DFT results

Compound  Symmetry  System  Method  Remark  Result
monoclinic tungsten diphosphide  -  -1% equibiaxial strain in (001)  DFT-PBE  -  N(E) within ~0.2 eV of E_F 0.276 states/eV per atom; E_strained − E_unstrained 3.387 meV atom⁻¹; mean in-plane stress σ_∥ (positive = tensile) -3.680 GPa
Ge2Bi2Te5  #8  +2% equibiaxial strain in (100)  DFT-PBE  -  E_strained − E_unstrained 6.161 meV atom⁻¹; mean in-plane stress σ_∥ (positive = tensile) 1.389 GPa
sulphur  #152  -  DFT-PBE  doubtful: it relaxed to a cell whose proportions differ from the given one's by over 8%  lowest optical phonon frequency at Γ (imaginary shown as negative) 53.89 cm-1
Ge3Si3N8  Cc  +1% biaxial strain in the (001) plane  CHGNet 0.3.0 (machine-learned potential)  -  mean atomic volume 11.9 A^3/atom
TiWNb2O8  #6  -  DFT (LDA)  -  N(E) within ~0.4 eV of E_F 0.462 states/eV per atom
Ti3NbO8  #71  -1.5% equibiaxial strain in (001)  GFN1-xTB (tight binding)  doubtful: the average over energy may be far from the value at the Fermi level itself, and can even change the other way  N(E) within ~0.4 eV of E_F 0.390 states/eV per atom
Ga2TeSe  #160  -  PET-OMat-S+D3(BJ) (machine-learned potential)  -  E_form -0.41 eV per atom
SiC11  P-6m2  -  r2SCAN+rVV10  doubtful: it includes the strain energy of another functional's geometry  E_form 0.55 eV per atom
Co5Fe  #164  -  DFT-r2SCAN  -  net spin moment 2.01 μ_B/atom
HfZr  P-6m2  -1.5% biaxial strain in the (0001) plane  TPSS  -  computed band-gap energy 0.00 eV
Sn3ZnO4  #99  -  DFT (LDA)  -  computed smallest direct gap 1.638 eV
TiBi2PbO6  #146  -  revPBE  -  computed smallest direct gap 2.325 eV